First-principles data

lead hafnium zirconium oxide Pb3HfZr2O9 (Cmmm) / PBEsol (remark: doubtful) / m_e* 0.27 mₑ
scandium niobium oxide ScNbO4 (P-4m2), P = 8 GPa / LDA (remark: doubtful) / m_e* 0.58 mₑ
Sr2HfSiO6 (Fm-3m) / LDA / m_e* 0.68 mₑ
CsCdF2I (Pmmm), +1% biaxial strain in the (001) plane, other dimensions held / PBEsol / m_e* 0.35 mₑ
TiSiC2 (P3m1) / r2SCAN+rVV10 (remark: doubtful) / m_e* 0.29 mₑ
In8Te2Se3S3 (P3m1) / PBE+D3(BJ) (remark: doubtful: the gap is so narrow that the bands may be inverted) / m_e* 0.06 mₑ
wolframite-type ScTaO4 (P2/c), +1.5% strain applied along the [001] axis / PBE (remark: doubtful) / m_e* 2.01 mₑ
barium lithium selenide BaLi2Se2 (I4/mmm) / WC (remark: doubtful) / m_e* 0.42 mₑ
ordered ZrS1.25Se0.75, 2D sheet, in-plane strain: +1.6%, biaxial / PBEsol (remark: doubtful) / m_e* 0.47 mₑ
ordered Sn0.25Ge0.75S (Pm) / rev-vdW-DF2 / m_e* 0.26 mₑ
ordered HfSn0.5Si0.25Ge0.25O4 (Pmmm), -0.5% strain applied along the [010] axis / PBE / m_e* 0.35 mₑ
monoclinic ZrO2 (P2_1/c), (001) plane strained biaxially by +1.5% / AM05 / m_e* 1.61 mₑ
ordered PbS0.25Se0.5Te0.25 (Pm) / r2SCAN+rVV10 / m_e* 0.34 mₑ
BaSnF6 (R-3), +1.5% biaxial strain in the (0001) plane / PBEsol / m_e* 0.62 mₑ
Hg11Ga4P4Cl16 (C2/m) / LDA / m_e* 0.48 mₑ
cubic BSb / r2SCAN+D4 / m_e* 0.33 mₑ
scandium gallium aluminum oxide ScGa2AlO6 (R3) / LDA / m_e* 0.40 mₑ
lithium gold nitride Li7Au2N3 (R-3m) / PBE (remark: doubtful: the gap is so narrow that the bands may be inverted) / m_e* 0.18 mₑ
indium scandium aluminum arsenide InScAlAs3 (Imm2) / PBE / m_e* 0.14 mₑ
ordered Ga0.8Al0.2P0.4As0.6 (R3m), (0001) plane strained biaxially by +0.5% / LDA / m_e* 0.08 mₑ
yttrium indium nitride YInN2 (P-3m1) / PBE / m_e* 0.31 mₑ
hafnium zirconium sulfide Hf2ZrS6, 2D sheet / PBEsol (remark: doubtful) / m_e* 0.43 mₑ
ordered Hf0.5Zr0.5S0.75Se1.25 (P3m1), (0001) plane strained biaxially by +2% / PBE+D3(BJ) / m_e* 0.51 mₑ
ordered Hf0.75Zr0.25S1.5Se0.5 (Pm), (001) plane strained biaxially by +1.5% / r2SCAN+rVV10 / m_e* 0.57 mₑ
inverse spinel MgGa2O4 (Imma) / r2SCAN / m_e* 0.28 mₑ
BP (P-6m2) / LDA / m_e* 0.30 mₑ; vs observed: BP (zincblende, F-43m): electron mass 0.67 m_e (300 K)
CsRbO (F-43m), -0.5% biaxial strain in the (001) plane / PBEsol / m_e* 0.33 mₑ
ordered Hf0.5Zr0.25Ti0.25O2 (Cmm2), -1% strain applied along the [100] axis / PBE (remark: doubtful) / m_e* 1.52 mₑ
lead calcium zirconium oxide PbCaZr2O6 (P4/mmm) / WC (remark: doubtful) / m_e* 0.70 mₑ
indium scandium nitride In5ScN6 (P31m) / PBEsol / m_e* 0.12 mₑ
CdGa2GeN4 (I-4), under biaxial strain of +1.5% in the (001) plane, other dimensions fixed / WC / m_e* 0.11 mₑ
yttrium scandium indium nitride YSc2In2N5 (R3m), under biaxial strain of +3% in the (0001) plane, other dimensions fixed / WC / m_e* 0.57 mₑ